Calculated properties

formula	symmetry	theory	lowest optical phonon at the zone centre (negative if imaginary) [cm⁻¹]
ordered Si0.1Ge0.9	I-4m2, #119	r²SCAN	66.72